Relaxed structures from a DFT study of Al on Si's site at the perfect screw dislocation in SiC (F-43m)

They can include metastable forms and reference structures, such as a clean host or a free molecule. Learned potentials proposed many of the starting structures, and made any amorphous part.

The defect in the dipole's cell (AlC288Si287, charge -1), relaxed in r2SCAN:
576
Lattice="16.3671 -15.1168 1.5399 15.8743 15.1168 -1.5401 0 0 12.3218" pbc="T T T"
Si 23.149 7.87 -0.738
C 10.635 7.192 -0.578
C 21.356 7.275 -0.57
Si 10.64 5.31 -0.518
Si 21.361 5.39 -0.542
Si 12.418 7.831 -0.474
C 12.416 9.713 -0.461
Si 19.548 10.427 -0.458
C 14.234 4.709 -0.372
C 19.581 4.757 -0.4
Si 16.009 5.357 -0.359
C 15.997 7.245 -0.407
Si 17.776 7.892 -0.43
C 17.767 9.781 -0.401
Si 14.189 10.364 -0.383
Si 14.267 2.822 -0.252
Si 19.614 2.868 -0.262
C 14.175 12.248 -0.282
C 17.843 2.223 -0.195
Si 15.936 12.909 -0.239
C 16.14 -0.319 0.032
Si 12.623 0.28 -0.022
Si 17.913 0.336 0.022
Si 31.368 0.305 -0.016
C 15.886 14.794 -0.046
C 10.927 -0.391 0.058
C 21.531 -0.284 0.135
Si 23.31 0.341 0.129
Si 4.425 0.37 0.062
C 19.782 -2.81 0.322
Si 10.879 -2.28 0.303
C 4.375 2.25 0.293
Si 27.698 2.769 0.317
Si 21.57 -2.174 0.401
C 25.939 2.1 0.418
C 9.128 -2.99 0.527
Si 6.147 2.871 0.502
Si 9.093 -4.819 0.605
C 6.141 4.756 0.582
C 23.396 -5.358 0.651
Si 24.054 5.342 0.709
C 24.059 7.234 0.746
C 7.281 -5.36 0.845
Si 25.199 -4.783 0.844
C 25.212 -2.924 0.839
Si 7.935 5.346 0.814
C 7.937 7.233 0.765
Si 9.729 7.841 0.917
C 22.26 4.764 0.961
Si 20.459 7.908 1.001
C 20.457 9.801 1.038
Si 26.983 -2.281 1.133
Si 5.422 -2.135 1.142
C 8.274 -0.46 1.125
C 9.807 2.146 1.081
Si 22.279 2.881 1.107
C 11.55 4.687 1.07
Si 13.33 5.329 1.139
Si 18.684 5.381 1.14
C 13.319 7.215 1.089
C 18.676 7.271 1.097
Si 15.097 7.861 1.13
Si 11.51 10.344 1.061
C 3.649 -2.797 1.196
Si 11.578 2.799 1.187
C 16.907 4.735 1.194
C 15.087 9.747 1.154
Si 16.862 10.397 1.163
C 27.001 -0.411 1.341
C 15.168 2.192 1.328
C 20.507 2.239 1.288
Si 16.937 2.846 1.316
C 16.837 12.283 1.269
Si 1.755 0.339 1.539
Si 9.95 0.268 1.47
Si 15.237 0.305 1.537
Si 28.722 0.263 1.486
C 13.48 -0.351 1.572
C 5.321 -0.254 1.572
C 18.815 -0.294 1.603
Si 20.598 0.352 1.611
C 15.42 -12.925 1.734
Si 17.18 -12.267 1.763
C 17.091 -2.835 1.782
Si 13.522 -2.237 1.758
Si 18.868 -2.181 1.81
C 28.62 2.148 1.792
Si 3.475 2.876 1.837
C 17.155 -10.381 1.875
Si 13.573 -9.799 1.914
Si 18.928 -9.735 1.938
Si 15.343 -7.26 1.92
C 15.335 -5.372 1.887
Si 17.113 -4.722 1.888
C 11.756 -2.889 1.859
C 11.796 -10.447 1.981
C 13.565 -7.908 1.956
C 18.921 -7.85 1.967
C 20.697 -5.327 2.015
Si 11.763 -4.775 1.962
C 22.474 -2.813 2.025
Si 8.182 -2.249 2.013
C 24.318 -0.332 1.976
Si 9.98 -7.29 2.125
Si 20.703 -7.21 2.062
C 9.983 -5.408 2.124
Si 22.487 -4.698 2.13
Si 7 0.447 2.105
C 7.054 2.311 2.096
Si 24.934 2.815 2.13
Si 24.266 -2.176 2.233
C 24.976 4.709 2.17
Si 23.151 7.879 2.34
C 26.094 -5.396 2.434
Si 6.375 -4.695 2.446
C 8.857 4.703 2.429
C 6.385 -2.792 2.538
Si 8.86 2.81 2.497
Si 21.357 5.394 2.532
C 10.631 7.216 2.501
C 21.357 7.281 2.508
C 23.172 2.331 2.621
Si 10.642 5.325 2.561
Si 12.416 7.843 2.606
Si 17.776 7.888 2.65
C 12.407 9.726 2.62
Si 19.547 10.421 2.62
C 27.87 -2.898 2.689
C 14.231 4.702 2.708
C 19.577 4.759 2.675
Si 16.009 5.352 2.72
C 15.998 7.24 2.673
C 17.768 9.776 2.679
Si 14.184 10.369 2.698
Si 2.728 -2.175 2.8
Si 29.633 -2.243 2.811
Si 25.983 0.251 2.831
C 12.484 2.16 2.793
Si 14.26 2.814 2.828
Si 19.596 2.869 2.805
C 14.161 12.253 2.8
Si 15.926 12.909 2.843
C 17.829 2.22 2.88
C 29.601 -0.36 3.006
C 2.633 -0.292 3.048
C 15.868 14.793 3.041
C 10.735 -0.375 3.142
C 16.136 -0.325 3.104
Si 12.54 0.279 3.059
Si 17.89 0.331 3.089
Si 31.346 0.302 3.066
Si 4.367 0.361 3.136
C 21.413 -0.303 3.226
C 18.078 -12.891 3.283
Si 14.506 -12.306 3.311
C 14.421 -2.868 3.313
Si 16.187 -2.211 3.287
C 14.477 -10.417 3.428
Si 16.251 -9.766 3.425
Si 14.438 -4.754 3.42
C 19.764 -2.823 3.407
Si 10.836 -2.252 3.382
Al 23.245 0.424 3.354
C 4.373 2.252 3.375
Si 27.677 2.771 3.393
C 19.827 -10.357 3.486
C 16.241 -7.879 3.461
Si 12.666 -7.288 3.514
Si 18.02 -7.232 3.491
C 12.664 -5.402 3.487
C 18.009 -5.348 3.454
Si 19.789 -4.701 3.514
Si 21.541 -2.154 3.476
C 25.906 2.121 3.49
Si 10.888 -9.812 3.567
Si 21.607 -9.721 3.626
C 10.887 -7.926 3.618
C 21.605 -7.841 3.635
C 9.046 -2.819 3.602
Si 6.137 2.927 3.593
C 23.39 -5.342 3.731
Si 9.063 -4.744 3.681
C 6.138 4.788 3.669
Si 23.396 -7.229 3.788
Si 24.044 5.345 3.785
C 7.937 7.247 3.844
C 24.056 7.236 3.824
C 7.277 -5.343 3.925
Si 25.176 -4.717 3.909
C 25.168 -2.834 3.9
Si 7.939 5.358 3.894
Si 9.722 7.869 3.993
C 11.546 4.678 4.147
C 22.241 4.79 4.057
Si 20.456 7.907 4.082
C 20.451 9.794 4.119
Si 11.498 10.368 4.139
Si 5.424 -2.157 4.219
Si 26.946 -2.242 4.204
C 9.789 2.119 4.183
Si 22.239 2.911 4.151
Si 13.329 5.324 4.218
Si 18.682 5.381 4.219
C 13.319 7.213 4.165
C 18.675 7.269 4.177
Si 15.099 7.86 4.208
C 15.09 9.746 4.23
Si 16.866 10.397 4.24
C 3.65 -2.808 4.274
Si 11.569 2.784 4.274
C 16.907 4.733 4.274
C 16.842 12.284 4.344
C 26.917 -0.372 4.404
C 15.167 2.19 4.406
C 20.474 2.247 4.36
Si 16.933 2.845 4.394
C 13.476 -0.356 4.62
C 5.263 -0.29 4.628
Si 1.748 0.337 4.631
Si 15.228 0.302 4.598
Si 20.499 0.348 4.642
Si 28.664 0.271 4.56
Si 6.984 0.419 4.622
C 18.746 -0.297 4.683
Si 9.907 0.243 4.728
C 15.411 -12.928 4.816
Si 17.174 -12.271 4.844
Si 13.516 -2.242 4.825
C 11.75 -2.896 4.915
C 17.08 -2.84 4.867
Si 18.85 -2.182 4.887
C 28.601 2.154 4.87
Si 3.472 2.875 4.92
C 17.152 -10.384 4.955
Si 13.568 -9.8 4.995
Si 18.928 -9.737 5.019
C 13.562 -7.91 5.038
C 18.921 -7.852 5.047
Si 15.341 -7.262 5.002
C 15.331 -5.375 4.97
Si 11.76 -4.78 5.03
Si 17.108 -4.725 4.97
C 11.788 -10.446 5.061
Si 20.704 -7.212 5.142
C 20.696 -5.328 5.097
C 22.468 -2.806 5.112
Si 9.978 -7.291 5.186
C 9.98 -5.409 5.173
Si 22.483 -4.691 5.213
C 7.045 2.242 5.154
Si 24.931 2.799 5.191
Si 8.176 -2.3 5.27
C 24.29 -0.334 5.308
C 24.956 4.697 5.25
Si 24.253 -2.174 5.382
Si 23.148 7.874 5.423
C 26.076 -5.348 5.513
Si 6.366 -4.708 5.535
C 8.848 4.696 5.504
C 6.368 -2.819 5.64
C 8.268 -0.469 5.61
Si 8.841 2.802 5.574
Si 10.639 5.318 5.633
Si 21.348 5.413 5.616
C 10.633 7.207 5.565
C 21.352 7.29 5.593
C 23.123 2.275 5.678
Si 12.416 7.842 5.678
Si 17.779 7.89 5.731
C 12.41 9.727 5.687
Si 19.55 10.425 5.702
C 27.843 -2.868 5.77
C 14.237 4.706 5.788
C 19.574 4.765 5.761
Si 16.013 5.355 5.802
C 16 7.243 5.753
C 17.77 9.779 5.759
Si 14.187 10.37 5.771
Si 2.734 -2.171 5.877
Si 29.614 -2.234 5.891
C 12.504 2.163 5.875
Si 14.269 2.82 5.909
Si 19.59 2.876 5.885
C 14.168 12.255 5.866
Si 15.932 12.909 5.914
Si 25.952 0.268 5.97
C 17.824 2.223 5.966
C 29.552 -0.352 6.089
C 2.663 -0.287 6.13
Si 12.625 0.278 6.139
Si 31.318 0.303 6.147
C 15.874 14.795 6.102
C 10.929 -0.392 6.219
C 16.104 -0.325 6.191
C 21.345 -0.291 6.228
Si 17.857 0.333 6.171
Si 4.424 0.368 6.223
Si 23.043 0.46 6.321
C 18.073 -12.893 6.365
Si 14.493 -12.307 6.39
C 14.407 -2.865 6.394
Si 16.174 -2.211 6.369
C 14.474 -10.418 6.507
Si 16.249 -9.767 6.504
C 16.241 -7.88 6.541
C 18.01 -5.346 6.535
Si 14.431 -4.753 6.5
C 19.761 -2.816 6.491
Si 10.879 -2.281 6.464
Si 21.535 -2.155 6.55
C 4.374 2.248 6.454
Si 27.671 2.78 6.473
C 19.826 -10.357 6.568
Si 10.877 -9.812 6.646
Si 12.66 -7.286 6.594
Si 18.02 -7.231 6.571
C 12.654 -5.398 6.568
Si 19.79 -4.699 6.596
C 25.893 2.135 6.575
Si 21.605 -9.717 6.717
C 10.875 -7.916 6.698
C 21.605 -7.836 6.72
C 9.129 -2.99 6.688
Si 6.147 2.869 6.662
C 6.141 4.755 6.742
C 23.392 -5.336 6.817
Si 9.094 -4.818 6.765
Si 23.397 -7.226 6.871
Si 24.054 5.349 6.872
C 7.939 7.231 6.922
C 24.06 7.237 6.909
C 7.282 -5.358 7.006
Si 25.171 -4.705 7.022
Si 7.935 5.344 6.973
C 25.149 -2.789 7.068
C 22.248 4.805 7.129
Si 9.732 7.837 7.063
C 9.808 2.145 7.241
Si 22.244 2.949 7.237
C 11.551 4.687 7.222
C 13.319 7.216 7.241
Si 20.46 7.912 7.168
C 20.458 9.803 7.202
Si 11.513 10.351 7.211
Si 26.938 -2.231 7.311
Si 5.424 -2.136 7.301
C 8.276 -0.461 7.286
Si 11.579 2.798 7.345
Si 13.331 5.329 7.296
Si 18.686 5.384 7.306
C 18.677 7.273 7.261
Si 15.098 7.862 7.287
C 15.089 9.748 7.308
Si 16.864 10.397 7.32
C 3.652 -2.799 7.355
C 20.489 2.255 7.442
C 16.91 4.736 7.359
C 16.839 12.284 7.422
C 15.171 2.193 7.495
Si 16.938 2.848 7.484
C 26.843 -0.356 7.555
Si 9.953 0.267 7.631
C 13.478 -0.352 7.74
C 5.323 -0.256 7.73
Si 1.748 0.337 7.692
Si 15.233 0.306 7.708
Si 28.64 0.28 7.665
Si 20.477 0.358 7.711
C 18.744 -0.296 7.758
C 15.402 -12.927 7.894
Si 17.169 -12.271 7.923
C 17.08 -2.838 7.945
Si 13.521 -2.238 7.921
C 17.15 -10.384 8.035
C 15.332 -5.374 8.048
Si 17.108 -4.723 8.049
C 11.755 -2.889 8.021
Si 18.848 -2.181 7.969
C 28.598 2.162 7.953
Si 3.473 2.874 7.996
C 11.787 -10.441 8.139
Si 13.568 -9.798 8.073
Si 18.926 -9.736 8.099
C 13.562 -7.908 8.116
C 18.922 -7.849 8.128
Si 15.341 -7.261 8.081
Si 11.763 -4.775 8.123
Si 20.705 -7.207 8.224
C 20.702 -5.319 8.179
C 22.498 -2.785 8.212
Si 8.183 -2.249 8.174
Si 9.981 -7.288 8.285
C 9.984 -5.407 8.285
Si 22.494 -4.688 8.299
Si 7.001 0.445 8.265
C 7.054 2.308 8.256
Si 24.975 2.815 8.279
C 24.977 4.704 8.335
Si 23.153 7.879 8.506
C 26.101 -5.404 8.578
Si 6.376 -4.694 8.609
C 8.857 4.697 8.587
C 6.386 -2.792 8.7
Si 24.304 -2.234 8.678
Si 23.095 0.479 8.729
C 23.176 2.345 8.743
Si 8.86 2.806 8.656
Si 10.644 5.315 8.716
Si 21.363 5.397 8.712
C 10.636 7.199 8.651
C 21.359 7.282 8.679
C 27.878 -2.883 8.836
C 19.584 4.764 8.846
C 15.996 7.243 8.834
Si 12.418 7.837 8.759
Si 17.775 7.89 8.813
C 12.414 9.72 8.769
C 17.766 9.778 8.84
Si 19.546 10.422 8.783
C 14.231 4.704 8.869
Si 16.008 5.355 8.883
Si 14.189 10.369 8.852
C 14.175 12.254 8.948
Si 2.73 -2.176 8.956
Si 29.641 -2.234 8.961
C 12.485 2.162 8.955
Si 14.261 2.816 8.992
Si 19.611 2.877 8.98
Si 15.937 12.911 8.996
C 29.604 -0.35 9.147
C 17.844 2.225 9.053
C 2.635 -0.293 9.2
Si 12.541 0.28 9.225
Si 26.078 0.272 9.245
Si 31.35 0.306 9.213
C 15.885 14.797 9.186
C 10.736 -0.375 9.305
C 16.144 -0.321 9.282
C 21.439 -0.251 9.279
Si 17.899 0.338 9.271
Si 4.368 0.359 9.292
C 18.074 -12.894 9.44
Si 14.495 -12.305 9.47
C 14.422 -2.866 9.477
Si 10.837 -2.252 9.545
Si 16.189 -2.208 9.454
C 4.372 2.249 9.534
C 14.474 -10.414 9.588
C 19.825 -10.36 9.646
Si 16.25 -9.764 9.585
C 16.242 -7.876 9.621
C 12.665 -5.401 9.648
C 18.013 -5.34 9.614
Si 14.439 -4.752 9.581
C 19.772 -2.802 9.567
Si 21.551 -2.139 9.63
C 24.406 -0.459 9.621
Si 27.7 2.792 9.566
Si 10.891 -9.808 9.73
Si 12.668 -7.286 9.675
Si 18.022 -7.228 9.652
Si 19.795 -4.692 9.676
C 25.936 2.145 9.677
Si 21.605 -9.727 9.786
C 10.888 -7.924 9.78
C 21.604 -7.848 9.796
Si 9.065 -4.744 9.843
C 9.047 -2.819 9.764
Si 6.136 2.923 9.752
C 6.136 4.781 9.829
Si 23.396 -7.247 9.949
C 23.402 -5.365 9.895
Si 24.058 5.338 9.956
C 7.94 7.227 10.006
C 24.061 7.23 9.987
C 7.278 -5.343 10.088
Si 25.218 -4.824 10.1
C 25.26 -2.999 10.139
Si 7.938 5.345 10.055
C 22.267 4.756 10.223
Si 9.738 7.817 10.16
Si 20.456 7.907 10.248
C 9.787 2.118 10.344
Si 22.299 2.861 10.349
C 11.544 4.677 10.309
C 13.316 7.212 10.325
C 18.674 7.27 10.341
C 20.45 9.794 10.283
Si 11.52 10.329 10.303
C 3.649 -2.807 10.435
Si 27.01 -2.282 10.392
Si 5.424 -2.157 10.38
Si 11.568 2.784 10.435
C 16.908 4.736 10.438
Si 13.327 5.324 10.379
Si 18.684 5.381 10.387
Si 15.096 7.861 10.369
C 15.088 9.748 10.391
Si 16.864 10.4 10.402
C 20.522 2.252 10.534
C 16.841 12.287 10.506
C 27.071 -0.397 10.638
C 15.172 2.194 10.571
Si 16.941 2.848 10.563
Si 28.758 0.275 10.747
C 13.482 -0.352 10.787
C 5.261 -0.29 10.788
Si 1.759 0.339 10.783
Si 15.238 0.306 10.77
Si 6.982 0.418 10.782
Si 20.616 0.376 10.814
C 18.835 -0.287 10.854
Si 9.905 0.243 10.889
C 15.413 -12.925 10.971
Si 17.176 -12.269 11.001
C 17.095 -2.829 11.028
Si 13.52 -2.239 10.99
C 28.633 2.159 11.034
C 17.153 -10.383 11.115
C 15.337 -5.368 11.131
Si 17.115 -4.717 11.131
C 11.753 -2.894 11.078
Si 18.871 -2.174 11.055
Si 3.474 2.875 11.079
C 11.799 -10.433 11.225
Si 13.576 -9.792 11.157
Si 18.927 -9.737 11.179
C 13.567 -7.903 11.199
C 18.921 -7.852 11.207
Si 15.345 -7.256 11.163
Si 11.762 -4.778 11.192
Si 9.981 -7.291 11.349
Si 20.704 -7.216 11.302
C 9.981 -5.409 11.335
C 20.698 -5.332 11.254
C 22.493 -2.825 11.268
C 24.437 -0.502 11.265
C 7.043 2.24 11.315
Si 22.488 -4.713 11.369
Si 8.175 -2.3 11.431
Si 24.98 2.788 11.368
C 24.974 4.689 11.419
Si 24.327 -2.334 11.564
C 26.113 -5.437 11.684
Si 6.365 -4.708 11.697
Si 8.839 2.799 11.736
C 8.847 4.692 11.669
C 6.367 -2.819 11.801
C 8.267 -0.47 11.771
C 27.897 -2.911 11.934
C 23.216 2.195 11.868
Si 2.734 -2.169 12.039
C 12.502 2.166 12.036
Si 29.653 -2.243 12.052
C 29.641 -0.359 12.248
Si 26.071 0.209 12.157
C 2.664 -0.285 12.291
C 18.077 -12.891 12.522
Si 16.187 -2.206 12.531
Si 14.514 -12.299 12.552
C 14.416 -2.86 12.555
C 14.483 -10.411 12.669
C 19.826 -10.358 12.728
Si 16.255 -9.762 12.666
C 16.245 -7.875 12.702
Si 18.023 -7.228 12.732
C 12.658 -5.394 12.729
C 18.015 -5.342 12.694
Si 14.436 -4.748 12.661
Si 10.888 -9.81 12.813
Si 12.664 -7.283 12.757
Si 19.797 -4.697 12.754
Si 21.604 -9.721 12.877
C 10.88 -7.915 12.861
C 21.603 -7.843 12.88
Si 23.396 -7.242 13.03
